At the rev-vdW-DF2 level, CH₃OH* → CH₂OH* + H* on Ru(0001) at a TMM precoverage of 2.9 nm⁻² (1.02 nm² cell, tmm: trimethylenemethane) (remark: this method missed its lab check on clean surfaces' barriers; it binds differently on the clean surface) shows a transition-state destabilisation relative to the clean surface, both energies referenced to the gas (positive = less stable) of 0.64 eV.